We ran HSE06 on the vacancy-Y pair (VO–YHf) in monoclinic hafnium(IV) oxide in P2_1/c (charge 0, spin 1/2, on the O site with 3 Hf at a mean 2.08 Å, about C1 symmetry, nucleus: Y with 6 O at 2.14 to 2.29 Å, part of the defect, 4.03 Å from the atom with the most spin) and found that its net spin on the atom (in its Voronoi cell) is 0.162 electrons, its net s spin on the atom (in its PAW sphere) is 0.009 electrons, its net p spin on the atom (in its PAW sphere) is 0.032 electrons, its net d spin on the atom (in its PAW sphere) is 0.047 electrons and its net f spin on the atom (in its PAW sphere) is 0.004 electrons.